Simulation summary

r²SCAN with HSE06 band edges gives Ce on Zr's site in HfZrO4 (P21) (in the growth that favours it most) a formation energy with Fermi level at valence band top (charge 0) of 0.61 eV, a formation energy with Fermi level at valence band top (charge -1) of 4.27 eV and a formation energy with Fermi level at valence band top (charge -2) of 10.10 eV.